Calculated properties

Formula  Space group  Method  p-type dopability limit above the valence band edge [eV]  n-type pinning energy below the CBM [eV]
Be1 Te4 Zn3  #215  r²SCAN  -0.64  0.99
GaAl3N4  I-42m  r²SCAN  0.28  -0.63
wurtzite ZnO  P63mc  r²SCAN  -0.01  -1.93